DFT results

compound, space group, theory, remark, formation energy [eV/atom]
rhombohedral Li2MgCdN2 (lithium magnesium cadmium nitride), "R3m, no. 160", optB88-vdW, -, -0.6
Ga3BP4, R3m, hybrid DFT (HSE06), -, -0.3
rhombohedral CoNiGe2Si2, "R-3m, no. 166", MS-PBEl, -, -0.3
hexagonal LiBC, "P-6m2, no. 187", DFT (LDA), -, -0.4
Ga2AlIn2N5, R3m, hybrid DFT (HSE06), -, -0.4
orthorhombic K2PdF3Br, "Amm2, no. 38", SevenNet-0 (machine-learned potential), -, -1.9
orthorhombic Ca-Y-Lu-Rh compound Ca3YLu2Rh6, "Cmmm, no. 65", DFT (LDA), doubtful: it includes the strain energy of another functional's geometry, -0.6
CuPdSn8, C222, DFT-PBEsol, -, -0.2